According to DFT (LDA), ZrSn₂Se₆ (No. 12) has a density of states within about 0.2 eV of the Fermi level of 0.152 states/eV per atom.

At the DFT-HSE06 level, Ir₅Ru₃ (No. 123) (remark: doubtful) shows a density of states within about 0.2 eV of the Fermi level of 0.654 states/eV per atom.

At the DFT (LDA) level, TaSi (No. 187) shows a density of states within about 0.2 eV of the Fermi level of 0.397 states/eV per atom, a mean Fermi velocity of 6.644 10⁵ m/s, a Drude plasma energy (mean over directions) of 5.929 eV, a Drude plasma energy (in the basal plane) of 6.225 eV, a Drude plasma energy (along c) of 5.287 eV and a resistivity times mean free path, ρλ (mean over directions) of 11.23 10⁻¹⁶ Ω m².

According to DFT-HSE06, L12 TiPd₃ (No. 221) (-2% biaxial strain in the (001) plane) has a density of states within about 0.2 eV of the Fermi level of 0.270 states/eV per atom, a mean Fermi velocity of 3.390 10⁵ m/s, an energy relative to the unstrained cell of 11.50 meV/atom and a mean in-plane stress, positive in tension of -6.604 GPa.

At the AM05 level, V₂Al (No. 139) shows a density of states within about 0.2 eV of the Fermi level of 0.902 states/eV per atom and a mean Fermi velocity of 2.812 10⁵ m/s.

At the DFT-PBEsol level, VRuPt₂ (No. 123) (on the lattice of VFePt2) shows a density of states within about 0.2 eV of the Fermi level of 1.048 states/eV per atom and a mean Fermi velocity of 3.040 10⁵ m/s.

According to SCAN+rVV10, CdSn₂Se₃ (No. 164) has a density of states within about 0.2 eV of the Fermi level of 0.019 states/eV per atom.

At the vdW-DF3-opt2 level, RhPt₄Al₅ (No. 123) shows a density of states within about 0.2 eV of the Fermi level of 0.391 states/eV per atom.